Simulation summary

formula; space group; case; theory; remark; result
Sc5C; No. 166; substitutional P on the C site (PC), 1 out of 4; TM; doubtful: it includes the strain energy of another functional's geometry; substitutional energy -0.6 eV
Ti2PtAgAl2 (11-20) surface; No. 187; d_slab = 6.6 Å; hybrid DFT (HSE06); doubtful: it includes the strain energy of another functional's geometry; surface formation energy 1.8 J/m^2